| Formula | Space group | Case | Method | Remark | Result |
|---|---|---|---|---|---|
| InGaZnO4 (amorphous, bare surface) | - | O atom (bonded to C, and to Zn of the surface) of intact adsorbed CO2, θ = 0.86 nm⁻² | r²SCAN+rVV10 | one small patch, and a learned potential made the glass; a bond of the surface opens | bonded O–C distance 1.26 Å; O–Zn bond length to the surface 2.00 Å; vertical offset Δz from the highest non-H atom of the pre-adsorption surface 0.0 Å |
| amorphous Si3N4 with 4.3 NH2 and 4.3 NH per nm² | - | MoCl5 adsorbed on a full inhibitor layer of acetylacetone (enol) (bound by Hacac + NH2* → C5H7O2* + NH3; 3.4 per nm²), 1.16 nm² cell, gas at 10 Pa | transition-state theory on r²SCAN+rVV10 | not checked against measurements; one patch of a glass that a learned potential made; the slab has a lower form; with estimated vibrations | log10 of the equilibrium site occupancy (fraction of sites) by the intact molecule at 400 °C, neglecting reactions -4.1 |
| 4H-SiC | P63mc | Zn on Si's site, 4H polytype, charge 0, spin 1, on the hexagonal site of Si, about Cs symmetry, nucleus: C with 4 Si at 1.89 to 1.90 Å, 2.95 Å from the atom with the most spin | HSE06 | - | smallest-magnitude principal value of the ¹³C hyperfine tensor 3.38 MHz; A(¹³C) principal value (second largest in magnitude) 3.44 MHz; largest-magnitude principal value of the ¹³C hyperfine tensor 11.8 MHz; core-polarization contribution to the ¹³C isotropic hyperfine coupling constant -2.94 MHz |
| dangling bond of N3≡Si• type near the Si3N4 interface with both polar faces of Al0.25Ga0.75N | - | 1.0 Å into the amorphous Si3N4 from interface 2, the N face, (000-1), of Al0.25Ga0.75N against Si3N4, total charge 0, reaction: among the atoms of Si• + HCl, a step that breaks N-Si and Si-H and forms N-H and Si-Cl | HISS + transition-state theory with a kT/h prefactor | one path at one site in one model; a more direct path may be much lower; the dangling bond's spin starts on another atom; not checked against measurements | base-10 logarithm of the zero-point-corrected forward rate in s⁻¹ at 125 °C -0.3; base-10 logarithm of the zero-point-corrected forward rate in s⁻¹ at 400 °C 5.3 |
| TiSi | No. 62 | isolated [100] wire in vacuum, 0.59 nm in diameter,, 12 atoms per unit cell, composition Ti6Si6 | PBEsol on rescaled r²SCAN geometries | not checked against measurements; partly reconstructed from the ideal cut | per-atom excess energy E_exc vs. bulk (0 K) 1.472 eV per atom; effective surface energy γ_eff at 0 K (excess energy per nominal area) 2.38 J/m^2 |
| zinc blende SiGe | - | silicon self-interstitial (Si_{i}), ordered alloy, total magnetic moment 0 μB for q = +2 and 1 μB for q = +1 | HISS | it has rearranged away from the named sites; one charge is never the lowest (negative U) | ΔQ (+2/+1) 7.79 amu^½ Å; maximum ionic displacement between the +2 and +1 charge states 0.70 Å |
| antipolar orthorhombic (Pbca) ZrO2 with Gd on 6.25% of the cation sites and compensating vacancies on 1.56% of the O sites | - | clamped to the polar phase's (001) plane at +3% biaxial strain, in its own lowest orientation, one quasi-random Zr30Gd2O63 cell | r2SCAN | not checked against measurements | ΔE relative to the polar Pca2_1 film -14.9 meV per formula unit |
| Ir on Mo's site in amorphous Mo2C | - | mean over sites | PBEsol on r²SCAN geometries | not checked against measurements; a learned potential made the glass; sites were chosen for an easy hop of the host's atom | jump barrier into an adjacent molybdenum vacancy 0.84 eV |
| ZnEt2 adsorbed on fluorinated rutile TiO2(110), with 5.2 terminal F and 5.2 bridging F per nm² | - | coverage 0.87 per nm², reacted: its Zn on 2 F and 1 O, rearranged, and in the adsorbate 1 Zn-C bond opened and 1 Zn-H and 1 C-C bonds formed | rev-vdW-DF2//r²SCAN+rVV10 | not checked against measurements; depends on the slab's thickness; the surface is metastable, as it has a lower form; other products may be lower | reactive adsorption energy from the gas (negative if exothermic) -2.32 eV |
| the reaction CH2CH2OH* → CH2CHOH* + H* on Ir(111) | - | - | RPBE//rev-vdW-DF2 | not checked against measurements | ΔE_rxn (species adsorbed separately) -0.06 eV |
| pair of neutral Mn and Rb atoms in vacuum | - | lowest-lying state found, measured from the free-atom dissociation limit | scalar-relativistic LDA | not checked against measurements | interatomic potential energy U(r) at r = 3.25 Å -0.340 eV; interatomic potential energy U(r) at r = 3.5 Å -0.296 eV |
| an O vacancy near the interface of Al2O3 on GaN(0001) | - | 3.6 Å into the amorphous Al2O3 from interface 1, the Ga face, (0001), of GaN against Al2O3, at a site bonded to 3 Al | TASK | one site in one model; shallow levels aren't counted; a lower structure may be missing | charge state with minimum formation energy at the GaN VBM 2 e; favored charge state under n-type-limit conditions, E_F = E_C of GaN 0.00 e |
| clean Mo(110) surface | - | Cl atom (in Cl3Ta; bonded to Ta) of reacted TaCl5 (split into Cl3Ta (on Mo) and 2 × Cl (on Mo)), θ = 0.89 nm⁻² | RPBE ΔSCF on r²SCAN+rVV10 geometries | its lab check passed, but had no case like this; other products may be lower; a charge-transfer final state, so the main line may lie higher | Fermi-referenced Cl 2p3/2 XPS binding energy calibrated to a single measured peak 198.68 eV |
| gas-phase dissociative electron attachment e⁻ + MoCp(OH) → Mo(OH)⁻ + Cp | - | - | B2GP-PLYP-D3(BJ)//ωB97X-D3(BJ) | not checked against measurements | thermochemical threshold E_th(0 K) 3.72 eV |
| the gas-phase dissociation CuCl(CNMe)⁻ → CuCl⁻ + CNMe | - | CNMe: methyl isocyanide | ωB97M-V//ωB97X-D3(BJ) | not checked against measurements | dissociation energy D_0 1.32 eV |
| gaseous SbH2(NEtMe) | - | name: (ethylmethylamido)dihydridoantimony | ωB97M-V//ωB97X-D3(BJ) | - | N 2p AO contribution to the ionized MO (vertical ionization) 70 %; H 1s AO contribution to the ionized MO (vertical ionization) 17 %; C 2p AO contribution to the ionized MO (vertical ionization) 8 %; √⟨r²⟩ of the orbital emptied upon vertical ionization 1.6 Å |
| gaseous Pd(allyl)(OH) | - | name: (allyl)(hydroxo)palladium | ωB97M-V without VV10//ωB97X-D3(BJ) | - | μ 4.33 D |
| reaction SiN(CH3)2* + H* → HN(CH3)2* + Si* on Mo/Si-terminated tetragonal MoSi2(110) | - | - | harmonic transition-state theory on rev-vdW-DF2 | this method missed its lab check on barriers | log10 of the forward rate constant in s⁻¹ at 200 °C, per site at unit coverages -1.3; log10 of the forward rate constant in s⁻¹ at 300 °C, per site at unit coverages 1.2; log10 of the forward rate constant in s⁻¹ at 400 °C, per site at unit coverages 3.0; log10 of the reverse rate coefficient in s⁻¹ per surface site at 300 °C, for unit coverages of the reacting species -0.1 |
| monoclinic ZrO2 | - | hydrogen-hydrogen pair (H_{i}–H_{i}), charge +1, spin 1/2, about C1 symmetry, nucleus: Zr with 7 O at 2.13 to 2.25 Å and 1 H at 2.39 Å, with the most spin | PBEsol on HSE06 geometries | this charge is never the stable one | integrated spin magnetization in the atom's Voronoi volume 0.251 electrons |
| a-In–Ga–Zn–O with cation ratio In:Ga:Zn = 2:1:2 | - | Ga atom (with a share of the trapped electrons; neighbours O at 1.86, 1.90, 1.91 and 1.99 Å; nearest metal In at 2.65 Å; 2.7 Å from the defect) at interstitial H (charge -1; as a hydroxyl; nearest metals Zn at 2.3 Å, In at 2.5 Å, Zn at 2.5 Å, In at 2.6 Å and Ga at 2.7 Å) | r2SCAN | not checked against measurements; a learned potential made the glass; it may ionize in a larger cell; metals trap two of the electrons, and in HSE06 such forms are almost never as stable as charge +1; includes a lasting rearrangement of the glass; without the cell's charged background, about 0.2 eV higher per unit of positive charge; with the core hole its sign may differ | initial-state ΔBE(Ga 1s) vs. the Ga mean in the defect-free film -0.10 eV; initial-state chemical shift of the Ga 1s XPS binding energy from the same atom's defect-free value 0.16 eV |
| bare C54-TiSi2(001) | - | tetrakis(dimethylamido)hafnium adsorbed on a full inhibitor layer of acetylacetone (enol) (bound by Hacac → C5H7O2* + H*; 2.6 per nm²), less one molecule per cell,, 1.57 nm² cell | optB88-vdW//r²SCAN+rVV10 | not checked against measurements; the slab has a lower form | energy change on adsorption of the intact molecule (negative if bound) -2.40 eV |
| gaseous ReO(OH) | - | name: hydroxooxorhenium | ωB97M-V//ωB97X-D3(BJ) | - | Re 6s AO contribution to the ionized MO (vertical ionization) 53 %; Re 5d AO contribution to the ionized MO (vertical ionization) 41 %; O 2p AO contribution to the ionized MO (vertical ionization) 5 %; √⟨r²⟩ of the orbital emptied upon vertical ionization 1.5 Å |
| diamond cubic Si | - | boron-carbon pair (B_{Si}–C_{i}), charge 0, spin 1/2, about C2v symmetry, nucleus: B with 1 C at 1.47 Å and 2 Si at 2.04 Å, part of the defect, 1.47 Å from the atom with the most spin | r²SCAN on HSE06 geometries | - | boron-11 quadrupole coupling constant (QCC) 4.79 MHz; integrated spin magnetization in the atom's Voronoi volume -0.003 electrons |
| surface-bound SiI2 on silicon-terminated CoSi2(111) | - | - | detailed balance with unit sticking on RPBE//rev-vdW-DF2 | the same calculation in rev-vdW-DF2 missed its lab check on binding energies | log10 of the thermal desorption rate constant k_des in s⁻¹ at 200 °C 1.3; log10 of the thermal desorption rate constant k_des in s⁻¹ at 300 °C 4.1; log10 of the thermal desorption rate constant k_des in s⁻¹ at 400 °C 6.0 |
| reaction Ir(Me-amd)(CO)2(g) → Ir(s) + 11/4 C(s) + CO2(g) + N2(g) + 9/4 CH4(g) | - | Me-amd: N,N'-dimethylacetamidinate | optB88-vdW//rev-vdW-DF2 | this method missed its lab check, putting depositions too far uphill | electronic contribution to the reaction energy -2.67 eV; ΔG at 200 °C with each gas at 1 bar -4.62 eV; ΔG at 300 °C with each gas at 1 bar -4.98 eV; ΔG at 400 °C with each gas at 1 bar -5.33 eV |
| a-In–Ga–Zn–O with cation ratio In:Ga:Zn = 1:3:6 | - | In atom (bonded to 6 O; 3.49 Å from the defect) at interstitial H (charge +1; as a hydroxyl; nearest metals Ga at 2.4 Å, Zn at 2.4 Å, Ga at 2.6 Å, In at 2.9 Å and Ga at 3.1 Å) | r2SCAN | not checked against measurements; a learned potential made the glass; without the cell's charged background, about 0.2 eV higher per unit of positive charge; with the core hole its sign may differ | initial-state ΔBE(In 1s) vs. the In mean in the defect-free film 0.06 eV; initial-state chemical shift of the In 1s XPS binding energy from the same atom's defect-free value 0.08 eV |
| reaction Ni(dmap)2* → Ni(CH3N(CH3)CHCH(CH3)O)(dmap)* + H* on Ni/Si-terminated NiSi(111) precovered with 2.6 Si per nm² | - | 1.54 nm² cell, dmap: 1-dimethylamino-2-propoxide | harmonic transition-state theory on r²SCAN+rVV10//rev-vdW-DF2 | the same calculation in rev-vdW-DF2 missed its lab check on clean surfaces' barriers; may be too fast, as any rise to the separated fragments isn't counted | 200 °C forward rate constant, log10(k/s⁻¹) -9.5; 300 °C forward rate constant, log10(k/s⁻¹) -5.6; 400 °C forward rate constant, log10(k/s⁻¹) -2.9; log10 of the reaction probability per incident gas molecule at 300 °C -6.5 |
| α-quartz SiO2 | - | germanium-hydrogen pair (Ge_{Si}–H_{i}), charge +1, C1 symmetry, local vibrational mode: the highest of 2, mainly a stretch of O-H | r2SCAN | rough, as the stretch pulls hard on its neighbours | harmonic frequency shift on replacing the defect's hydrogen with deuterium -874.6 cm^-1; H/D wavenumber ratio in the harmonic approximation on deuteration of the defect 1.371; harmonic isotopic shift on replacing ¹⁶O with ¹⁸O at a site 0.99 Å from the defect's H -11.0 cm^-1 |
| fluorine-covered rutile SnO2(110) carrying 4.7 terminally bound and 4.7 bridge-bonded F per nm², onto which 1.6 HF per nm² have been adsorbed | - | surface unit cell of 1.29 nm² | r²SCAN+rVV10 | sensitive to the slab's thickness | mean net atomic charge (Bader) of added F with 1 H neighbours -0.76 e; average F–H distance for added F with 1 bonded H neighbours 0.940 Å |
| Y-doped polar orthorhombic ZrO2 (Pca2₁) with Y on 6.25% of cation sites and charge-compensating vacancies on 1.56% of O sites | - | (001) thin film under +3% biaxial strain, one quasirandom Zr30Y2O63 supercell | LDA | not checked against measurements | orientationally averaged static dielectric constant, clamped cell 28.1; κ along the surface normal of the film (static, fixed strain) 29.4; average ion-clamped dielectric constant ε_∞ 5.40; static dielectric constant along the long a axis at fixed strain 23.1; clamped static relative permittivity along b 32.0; static k value along the polar c axis at fixed strain 29.4 |
| vapor-phase elimination of atomic Cl from RuH2Cl2 to give RuH2Cl | - | - | B2GP-PLYP-D3(BJ)//ωB97X-D3(BJ) | not checked against measurements; a species has a lower, rearranged form | dissociation energy at 0 K 3.78 eV |
| fluorinated MgO(111), with 13.1 bridging F per nm², after replacing 2.2 O per nm² by 2 F each | - | reaction O(surface) + 2 HF(g) → 2 F(surface) + H2O(g), 0.92 nm² cell | HSE06//r²SCAN+rVV10 | not checked against measurements; a rebuilt layer, which a real surface needn't reach | mean ΔE_rxn from zero up to this coverage -0.84 eV; avg. reaction energy, initial coverage 1.1 nm⁻², final coverage as stated -1.50 eV |